Calculated properties

Formula & Space group & Case & Functional & Result \\
\hline
(0001)-oriented AgIn12Bi6 surface & R-3 & 9.2 Å film & PBEsol & distance between the film's outermost nuclei 7.236 Å \\
gamma-Nb4N3 & - & substitutional Mg on the Nb site (MgNb) (5-fold site), 5% Mg & r2SCAN & lattice constant a 4.390 Å; lattice constant c 8.618 Å; mean distance from the doped site to its 5 nearest neighbours 2.167 Å; change in volume per atom -0.222 % \\
La2Co2Ge2N & C2/m & (010) surface, 5.9 Å film & LDA & work function 3.80 eV \\
ZnB2CrO6 & R-3 & - & r2SCAN & lattice constant a 4.609 Å; lattice constant c 14.34 Å \\